Computed values

the gas-phase reaction [La(OSiMe3)3]2 → 2 La(OSiMe3)3 by r2SCAN-D4//PBE0-D3(BJ) (remark: not checked against measurements) -> dissociation enthalpy at 298 K 233.3 kJ/mol
gas-phase reaction [NbH5]2 → 2 NbH5 by PBE0-D3(BJ) (remark: not checked against measurements) -> dissociation enthalpy at 298 K 295.5 kJ/mol, reaction entropy at 298 K and 1 bar 182 J/(mol K)
the gas-phase reaction [FeCl2]2 → 2 FeCl2 by ωB97M-V//PBE0-D3(BJ) (remark: spin-contaminated; a ground state's spin is unsure) -> dissociation enthalpy at 298 K 142.3 kJ/mol, Gibbs energy of reaction at 298 K and 1 bar 93 kJ/mol, Gibbs energy of reaction at 500 K and 1 bar 58 kJ/mol, Gibbs energy of reaction at 700 K and 1 bar 23 kJ/mol
gas-phase reaction [Cu(OiPr)]2 → 2 Cu(OiPr) by ωB97M-V//PBE0-D3(BJ) (remark: not checked against measurements; unsure, as CCSD(T) disagrees) -> dissociation enthalpy at 298 K 217.3 kJ/mol, Gibbs energy of reaction at 298 K and 1 bar 162 kJ/mol, Gibbs energy of reaction at 500 K and 1 bar 122 kJ/mol, Gibbs energy of reaction at 700 K and 1 bar 84 kJ/mol
the gas-phase reaction [Mo(NMe2)4]2 → 2 Mo(NMe2)4 by ωB97M-V//PBE0-D3(BJ) (remark: not checked against measurements; the dimer is a loose pair) -> dissociation enthalpy at 298 K 21.9 kJ/mol, Gibbs energy of reaction at 298 K and 1 bar -26 kJ/mol, Gibbs energy of reaction at 500 K and 1 bar -62 kJ/mol, Gibbs energy of reaction at 700 K and 1 bar -98 kJ/mol
gas-phase reaction [In(OiPr)]2 → 2 In(OiPr) by CCSD(T)//PBE0-D3(BJ) (remark: not checked against measurements) -> dissociation enthalpy at 298 K 159.5 kJ/mol
the gas-phase reaction [GaHCl2]2 → 2 GaHCl2 by r2SCAN-D4//PBE0-D3(BJ) (remark: not checked against measurements) -> dissociation enthalpy at 298 K 101.6 kJ/mol
gas-phase reaction [Sc(NH2)3]2 → 2 Sc(NH2)3 by CCSD(T)//PBE0-D3(BJ) (remark: not checked against measurements) -> dissociation enthalpy at 298 K 275.3 kJ/mol